Computed values

ωB97M-V//ωB97X-D3(BJ) gives the SnH + H channel of gas-phase SnH$_{2}$ dissociation (remark: not checked against measurements) an energy required to break the bond at T = 0 K of 2.58 eV.
CCSD(T)//ωB97X-D3(BJ) predicts that the gas-phase dissociation Al(OMe)2 → Al(OMe) + OCH3 (remark: not checked against measurements) has an energy required to break the bond at T = 0 K of 2.74 eV.